formula; space group; case; method; remark; result
Hf1 Si1 W1; Pnma; -; DFT (LDA); -; D(E) averaged from about 0.4 eV below to about 0.4 eV above EF 0.407 states/eV per atom
PdNi5PtGe4; P3m1; neutral Ni vacancy (next to 6 Ge, 4 Ni and 1 Pt), 33-atom cell; r2SCAN+rVV10; -; D(E) averaged from about 0.4 eV below to about 0.4 eV above EF 0.495 states/eV per atom
Ge6 Ni6 Zr1; P-31m; substitutional aluminum on the germanium site (site 2 of 3), sublattice concentration 1/18; hybrid DFT (HSE06); -; D(E) averaged from about 0.4 eV below to about 0.4 eV above EF 0.432 states/eV per atom
Ir5 Ta4; I4/mmm; -; rVV10; -; D(E) averaged from about 0.4 eV below to about 0.4 eV above EF 0.652 states/eV per atom
ordered Hf0.5Ti0.5As0.5P0.5; P63mc; -; HISS; -; D(E) averaged from about 0.4 eV below to about 0.4 eV above EF 0.233 states/eV per atom
O1 P2 S3 Sc6; P-1; substitutional selenium on the phosphorus site, sublattice concentration 1/6; DFT (r2SCAN); -; D(E) averaged from about 0.4 eV below to about 0.4 eV above EF 0.407 states/eV per atom
NbRhNi4; F-43m; Pd substituting for Rh, 1 in 4; DFT (r2SCAN); doubtful: a missing or small moment may come from starting with too little spin, or none; D(E) averaged from about 0.4 eV below to about 0.4 eV above EF 1.016 states/eV per atom
Ag1 Ca1 Cu4; F-43m; substitutional hafnium on the calcium site, sublattice concentration 1/4; DFT (LDA); -; D(E) averaged from about 0.4 eV below to about 0.4 eV above EF 0.462 states/eV per atom
Ag2 Ba3 Mg1; P4/mmm; neutral missing silver atom, 24-atom simulation cell; WC; -; D(E) averaged from about 0.4 eV below to about 0.4 eV above EF 0.888 states/eV per atom
Ru5 Si3; Pbam; -; MS-PBEl; -; D(E) averaged from about 0.4 eV below to about 0.4 eV above EF 0.717 states/eV per atom
hcp elemental silver; -; substitutional lithium impurity, sublattice concentration 1/36; DFT-PBEsol; -; D(E) averaged from about 0.4 eV below to about 0.4 eV above EF 0.290 states/eV per atom
CaRh2Ge2; P4/nmm; neutral Rh vacancy (4-fold site), 30-atom cell; DFT-PBEsol; -; D(E) averaged from about 0.4 eV below to about 0.4 eV above EF 0.478 states/eV per atom
marcasite-type nickel diselenide; -; substitutional platinum on the nickel site, sublattice concentration 1/8; DFT (LDA); -; D(E) averaged from about 0.4 eV below to about 0.4 eV above EF 0.637 states/eV per atom
HfPdZn4; P4/mmm; neutral Pd-on-Zn antisite (13-fold site), 24-atom cell; WC; -; D(E) averaged from about 0.4 eV below to about 0.4 eV above EF 0.473 states/eV per atom
Bi1 In2 Te1; R-3m; neutral interstitial bismuth, 28-atom simulation cell; OFR2; doubtful; D(E) averaged from about 0.4 eV below to about 0.4 eV above EF 0.380 states/eV per atom
Au2 In2 Pd3; R-3m; substitutional mercury on the gold site, sublattice concentration 1/8; optB88-vdW; -; D(E) averaged from about 0.4 eV below to about 0.4 eV above EF 0.344 states/eV per atom
Al5 As1 In1 N5; P3m1; -; hybrid DFT (HSE06); -; D(E) averaged from about 0.4 eV below to about 0.4 eV above EF 0.082 states/eV per atom
C4 Mo1 N1 Ti4; R-3m; substitutional sulfur on the nitrogen site, sublattice concentration 1/4; DFT-PBEsol; -; D(E) averaged from about 0.4 eV below to about 0.4 eV above EF 0.369 states/eV per atom
Ge6Si5C; Pm; Bi substituting for Ge (site 2 of 6), 1 in 12; DFT-PBEsol; -; D(E) averaged from about 0.4 eV below to about 0.4 eV above EF 0.138 states/eV per atom
Ag4 La1 Li3; C2/m; -; DFT-PBEsol; -; D(E) averaged from about 0.4 eV below to about 0.4 eV above EF 0.443 states/eV per atom
B4 Nb3 Ti1; Pmm2; substitutional carbon on the boron site (site 4 of 4), sublattice concentration 1/16; hybrid DFT (HSE06); -; D(E) averaged from about 0.4 eV below to about 0.4 eV above EF 0.188 states/eV per atom
As1 C2 Sn1 Zr4; P-6m2; substitutional phosphorus on the arsenic site, sublattice concentration 1/4; DFT-PBEsol; -; D(E) averaged from about 0.4 eV below to about 0.4 eV above EF 0.368 states/eV per atom
Al5 Cu1 Ni6; C2/m; -; hybrid DFT (HSE06); -; D(E) averaged from about 0.4 eV below to about 0.4 eV above EF 0.373 states/eV per atom
La6In2N; Fm-3m; As substituting for N, 1 in 4; SCAN+rVV10; -; D(E) averaged from about 0.4 eV below to about 0.4 eV above EF 0.931 states/eV per atom
Al8 Ni6 Zn1; R-3; substitutional copper on the aluminum site (11-fold site), sublattice concentration 1/16; r2SCAN+rVV10; -; D(E) averaged from about 0.4 eV below to about 0.4 eV above EF 0.362 states/eV per atom
TaMoS2Te2; -; Sc substituting for Ta in a sheet, 1 in 6; hybrid DFT (HSE06); -; D(E) averaged from about 0.4 eV below to about 0.4 eV above EF 0.281 states/eV per atom
Al3 Mo1 N6 W2; P3m1; -; hybrid DFT (HSE06); doubtful: the cell's symmetry or starting geometry may have kept it from a lower structure; "D(E) averaged from about 0.4 eV below to about 0.4 eV above EF 0.186 states/eV per atom; spin polarization P close to the Fermi level -26.97 %; highest spin moment of any atom 0.384 μB"
TaCrB2; Pm; -; DFT-PBEsol; -; D(E) averaged from about 0.4 eV below to about 0.4 eV above EF 0.542 states/eV per atom
Ge1 Hf2 Mn3; P63/mmc; -; hybrid DFT (HSE06); -; "D(E) averaged from about 0.4 eV below to about 0.4 eV above EF 0.510 states/eV per atom; spin polarization P close to the Fermi level -33.43 %; highest spin moment of any atom 3.243 μB"
Ti4 Zn1; I4/mmm; neutral missing titanium atom (next to 12 Ti), 25-atom simulation cell; DFT-PBEsol; -; D(E) averaged from about 0.4 eV below to about 0.4 eV above EF 1.240 states/eV per atom
Hf1 Mo1 N4 Zr2; P3m1; -; optPBE-vdW; -; D(E) averaged from about 0.4 eV below to about 0.4 eV above EF 0.532 states/eV per atom
Ag5 In1; R32; -; HSE12s; -; D(E) averaged from about 0.4 eV below to about 0.4 eV above EF 0.228 states/eV per atom